excess Sn atom in non-crystalline ZrO2, net charge +1, Fermi energy at midgap, cell average over ground-state sites | PBEsol on r2SCAN geometries (remark: not checked against measurements; a learned potential made the glass; charge or spin leaves the guest in some cells) | E_sol vs. bulk Sn 1.15 eV | E_sol (ref. free Sn atom) -2.41 eV
W2C (space group P-31m), Cr on W's site, rich limits set by the pure elements or spontaneous vacancies, ignoring other compounds | optB86b-vdW on r2SCAN geometries (remark: not checked against measurements) | solution energy of Cr under W-rich conditions, relative to bulk Cr 0.02 eV | solution energy of Cr under C-rich conditions, relative to bulk Cr -0.06 eV
palladium silicide (space group P-62m), Cd dopant on a Si site, lowest-energy inequivalent site, rich limits bounded by the elemental phases or spontaneous vacancy formation, competing compounds not considered | PBEsol on r2SCAN geometries (remark: not checked against measurements) | solution energy of Cd under Pd-rich conditions, relative to bulk Cd -0.86 eV | solution energy of Cd under Si-rich conditions, relative to bulk Cd 1.43 eV
trimolybdenum silicide (space group Pm-3n), Ir dopant on a Mo site, chemical potentials bounded by the elemental phases or spontaneous vacancy formation, competing compounds not considered | optB86b-vdW on r2SCAN geometries (remark: not checked against measurements) | solution energy of Ir under Mo-rich conditions, relative to bulk Ir 0.87 eV | solution energy of Ir under Si-rich conditions, relative to bulk Ir 0.46 eV
tantalum diboride (space group P6/mmm), Bi dopant on a Ta site | DFT (r2SCAN) (remark: not checked against measurements; the ideal crystal is unstable in this method) | solution energy of Bi relative to bulk Bi and bulk Ta 8.94 eV
TaC (space group Fm-3m), Be on Ta's site, rich limits set by the pure elements or spontaneous vacancies, ignoring other compounds | PBEsol on r2SCAN geometries (remark: not checked against measurements) | solution energy of Be under Ta-rich conditions, relative to bulk Be 2.11 eV | solution energy of Be under C-rich conditions, relative to bulk Be 1.68 eV
intermetallic Mo3Al (space group Pm-3n), Au dopant on an Al site | DFT (r2SCAN) (remark: not checked against measurements) | solution energy of Au relative to bulk Au and bulk Al 1.74 eV
extra Rh atom in low-density amorphous SiO2, net charge +2, Fermi energy at midgap, cell average over ground-state sites | PBEsol on r2SCAN geometries (remark: not checked against measurements; the glass is a bond-switching model) | E_sol vs. bulk Rh 6.98 eV | E_sol (ref. free Rh atom) 0.31 eV